First-principles data

Crystal & Space group & Theory & Result \\
\hline
Li2FeOsO6 & R3 & r2SCAN+U & minimum Os–O interatomic distance 1.85 Å; minimum Fe–O interatomic distance 1.95 Å; minimum Li–O interatomic distance 1.95 Å \\
La2Mn2Ge2C & No. 12 & DFT (r2SCAN) & mean atomic volume 19.6 Å^3/atom \\